compound  system  functional  remark  C44 [GPa]  C55 [GPa]  C66 [GPa]
Ca-doped polar orthorhombic ZrO2 (Pca2₁) with Ca on 3.12% of cation sites and charge-compensating vacancies on 1.56% of O sites  (111) film, 0% biaxial strain, Zr31CaO63 SQS cell, single domain, axis 1 = long axis, axis 3 ∥ P (fluorite reference)  DFT-LDA  not checked against measurements  81  84  117
polar o-HfO2 co-doped on the cation sublattice with Lu (6.25%) and Ta (6.25%)  stress-free, one Hf28Lu2Ta2O64 SQS, monodomain, 1 = long axis, 3 = polarization direction with fluorite as the nonpolar reference  r2SCAN+rVV10  not checked against measurements  97  97  139
Al-doped polar orthorhombic HfO2 (Pca2₁) with Al on 6.25% of cation sites and charge-compensating vacancies on 1.56% of O sites  (001) film, +2% biaxial strain, Hf30Al2O63 SQS cell, single domain, axis 1 = long axis, axis 3 ∥ P (fluorite reference)  r2SCAN+rVV10  not checked against measurements  79  40  86
Y-doped polar orthorhombic ZrO2 (Pca2₁) with Y on 6.25% of cation sites and charge-compensating vacancies on 1.56% of O sites  (001) film, -3% biaxial strain, Zr30Y2O63 SQS cell, single domain, axis 1 = long axis, axis 3 ∥ P (fluorite reference)  r2SCAN meta-GGA  not checked against measurements  85  87  132
Mg-doped polar orthorhombic Hf0.5Zr0.5O2 (Pca2₁) with Mg on 6.25% of cation sites and charge-compensating vacancies on 3.12% of O sites  (001) film, -2% biaxial strain, Hf15Zr15Mg2O62 SQS cell, single domain, axis 1 = long axis, axis 3 ∥ P (fluorite reference)  r2SCAN meta-GGA  not checked against measurements  73  81  113
polar orthorhombic (Pca21) ZrO2 with Ti on 12.5% of the cation sites  (001) film at 0% biaxial strain, one quasi-random Zr28Ti4O64 cell, single domain, axis 1 the long one and 3 along the polarization as counted from fluorite  r2SCAN meta-GGA  not checked against measurements  78  57  102
Sr-doped polar orthorhombic ZrO2 (Pca2₁) with Sr on 3.12% of cation sites and charge-compensating vacancies on 1.56% of O sites  (111) film, +3% biaxial strain, Zr31SrO63 SQS cell, single domain, axis 1 = long axis, axis 3 ∥ P (fluorite reference)  r2SCAN meta-GGA  not checked against measurements; the polar phase is strongly distorted  53  8  55
Sr-doped polar orthorhombic HfO2 (Pca2₁) with Sr on 3.12% of cation sites and charge-compensating vacancies on 1.56% of O sites  (001) film, +2% biaxial strain, Hf31SrO63 SQS cell, single domain, axis 1 = long axis, axis 3 ∥ P (fluorite reference)  DFT (PBEsol)  not checked against measurements  81  63  99
La-doped polar orthorhombic Hf0.5Zr0.5O2 (Pca2₁) with La on 6.25% of cation sites and charge-compensating vacancies on 1.56% of O sites  (001) film, 0% biaxial strain, Hf15Zr15La2O63 SQS cell, single domain, axis 1 = long axis, axis 3 ∥ P (fluorite reference)  r2SCAN+rVV10  not checked against measurements  87  81  114
Cd-doped polar orthorhombic ZrO2 (Pca2₁) with Cd on 9.38% of cation sites and charge-compensating vacancies on 4.69% of O sites  stress-free, one Zr29Cd3O61 SQS, monodomain, 1 = long axis, 3 = polarization direction with fluorite as the nonpolar reference  r2SCAN+rVV10  not checked against measurements; the polar phase is strongly distorted  61  52  68
Pca2₁ ZrO2  (011) thin film under -1% epitaxial strain, equal biaxial, single-domain, Cartesian 1 along the longest lattice vector, 3 along +P with fluorite as the zero of polarization  r2SCAN+rVV10  not checked against measurements  89  96  133
Al-doped polar orthorhombic ZrO2 (Pca2₁) with Al on 6.25% of cation sites and charge-compensating vacancies on 1.56% of O sites  (111) film, +1% biaxial strain, Zr30Al2O63 SQS cell, single domain, axis 1 = long axis, axis 3 ∥ P (fluorite reference)  DFT-LDA  not checked against measurements  59  47  90
O-deficient orthorhombic Pca2_1 HfO2 with uncompensated vacancies on 3.12% of the O sites  monodomain (001) film under -2% biaxial epitaxial strain, Hf32O62 cell, long axis along 1, polarization (relative to fluorite) along 3  DFT (PBEsol)  not checked against measurements  93  102  150
Sb-doped polar orthorhombic ZrO2 (Pca2₁) with Sb on 18.8% of cation sites and charge-compensating vacancies on 4.69% of O sites  stress-free, one Zr26Sb6O61 SQS, monodomain, 1 = long axis, 3 = polarization direction with fluorite as the nonpolar reference  r2SCAN+rVV10  not checked against measurements  74  58  91
In-doped polar orthorhombic ZrO2 (Pca2₁) with In on 6.25% of cation sites and charge-compensating vacancies on 1.56% of O sites  (111) film, -2% biaxial strain, Zr30In2O63 SQS cell, single domain, axis 1 = long axis, axis 3 ∥ P (fluorite reference)  r2SCAN+rVV10  not checked against measurements  83  86  117
polar o-ZrO2 co-doped on the cation sublattice with In (12.5%) and Ta (12.5%)  stress-free, one Zr24In4Ta4O64 SQS, monodomain, 1 = long axis, 3 = polarization direction with fluorite as the nonpolar reference  DFT-LDA  not checked against measurements  84  85  122
Er-doped polar orthorhombic ZrO2 (Pca2₁) with Er on 12.5% of cation sites and charge-compensating vacancies on 3.12% of O sites  stress-free, one Zr28Er4O62 SQS, monodomain, 1 = long axis, 3 = polarization direction with fluorite as the nonpolar reference  HSE06 hybrid DFT  not checked against measurements; a more distorted form of the stress-free polar phase is lower  73  65  98
Sc-doped polar orthorhombic Hf0.5Zr0.5O2 (Pca2₁) with Sc on 6.25% of cation sites and charge-compensating vacancies on 1.56% of O sites  (111) film, +3% biaxial strain, Hf15Zr15Sc2O63 SQS cell, single domain, axis 1 = long axis, axis 3 ∥ P (fluorite reference)  DFT-LDA  not checked against measurements  70  48  87
polar orthorhombic (Pca2_1) HfO2, La on 12.5% of cation sites, Ti on 6.25% of cation sites, compensating O vacancies on 3.12% of O sites  stress-free, one Hf26La4Ti2O62 SQS, monodomain, 1 = long axis, 3 = polarization direction with fluorite as the nonpolar reference  DFT (PBEsol)  not checked against measurements; the polar phase is strongly distorted  66  26  76
polar orthorhombic (Pca21) ZrO2 with In on 3.12% of the cation sites and Ta on 3.12% of the cation sites  stress-free, one quasi-random Zr30InTaO64 cell, single domain, axis 1 the long one and 3 along the polarization as counted from fluorite  DFT-LDA  not checked against measurements  86  92  129
polar orthorhombic (Pca21) ZrO2 with Ge on 6.25% of the cation sites, with the dopants filling adjacent cation planes in turn, normal to the polar phase's b axis  stress-free, Zr30Ge2O64 cell, single domain, axis 1 the long one and 3 along the polarization as counted from fluorite  DFT-LDA  not checked against measurements  73  68  111
polar orthorhombic (Pca21) HfO2 with Ce on 6.25% of the cation sites  (001) film, +2% biaxial strain, Hf30Ce2O64 SQS cell, single domain, axis 1 = long axis, axis 3 ∥ P (fluorite reference)  r2SCAN meta-GGA  not checked against measurements  87  60  101
polar orthorhombic (Pca21) Hf0.5Zr0.5O2 with Mn on 3.12% of the cation sites and compensating vacancies on 1.56% of the O sites  stress-free, one quasi-random Zr16Hf15MnO63 cell, single domain, axis 1 the long one and 3 along the polarization as counted from fluorite  r2SCAN+rVV10  not checked against measurements  86  86  122
Gd-doped polar orthorhombic Hf0.5Zr0.5O2 (Pca2₁) with Gd on 12.5% of cation sites and charge-compensating vacancies on 3.12% of O sites  (111) film, +2% biaxial strain, Hf14Zr14Gd4O62 SQS cell, single domain, axis 1 = long axis, axis 3 ∥ P (fluorite reference)  r2SCAN+rVV10  not checked against measurements; the polar phase is strongly distorted  66  50  71
Hf0.5Zr0.5O2:(V,N) in the polar Pca2₁ phase, 12.5% cation-site V and 6.25% anion-site N  stress-free, one Hf14Zr14V4O60N4 SQS, monodomain, 1 = long axis, 3 = polarization direction with fluorite as the nonpolar reference  DFT (PBEsol)  not checked against measurements  71  38  85
polar o-ZrO2 co-doped on the cation sublattice with Sc (6.25%) and Mo (3.12%)  stress-free, one Zr29Sc2MoO64 SQS, monodomain, 1 = long axis, 3 = polarization direction with fluorite as the nonpolar reference  r2SCAN meta-GGA  not checked against measurements  83  73  113
polar orthorhombic (Pca2_1) HfO2, Al on 6.25% of cation sites, Y on 6.25% of cation sites, compensating O vacancies on 3.12% of O sites  stress-free, one Hf28Al2Y2O62 SQS, monodomain, 1 = long axis, 3 = polarization direction with fluorite as the nonpolar reference  r2SCAN+rVV10  not checked against measurements; the polar phase is strongly distorted  63  14  74
Be-doped polar orthorhombic ZrO2 (Pca2₁) with Be on 3.12% of cation sites and charge-compensating vacancies on 1.56% of O sites  (111) film, -2% biaxial strain, Zr31BeO63 SQS cell, single domain, axis 1 = long axis, axis 3 ∥ P (fluorite reference)  DFT-LDA  not checked against measurements  85  96  127
Be-doped polar orthorhombic Hf0.5Zr0.5O2 (Pca2₁) with Be on 3.12% of cation sites and charge-compensating vacancies on 1.56% of O sites  (111) film, -2% biaxial strain, Zr16Hf15BeO63 SQS cell, single domain, axis 1 = long axis, axis 3 ∥ P (fluorite reference)  DFT-LDA  not checked against measurements  89  95  128
polar orthorhombic (Pca21) Hf0.5Zr0.5O2 with Sr on 3.12% of the cation sites and compensating vacancies on 1.56% of the O sites  (111) film at -1% biaxial strain, one quasi-random Zr16Hf15SrO63 cell, single domain, axis 1 the long one and 3 along the polarization as counted from fluorite  DFT-LDA  not checked against measurements  89  93  126
Tb-doped polar orthorhombic Hf0.5Zr0.5O2 (Pca2₁) with Tb on 12.5% of cation sites and charge-compensating vacancies on 3.12% of O sites  stress-free, one Hf14Zr14Tb4O62 SQS, monodomain, 1 = long axis, 3 = polarization direction with fluorite as the nonpolar reference  r2SCAN meta-GGA  not checked against measurements  74  57  96
polar orthorhombic (Pca21) ZrO2 with Mg on 3.12% of the cation sites and compensating vacancies on 1.56% of the O sites  (111) film at +3% biaxial strain, one quasi-random Zr31MgO63 cell, single domain, axis 1 the long one and 3 along the polarization as counted from fluorite  DFT-LDA  not checked against measurements; the polar phase is strongly distorted  58  43  44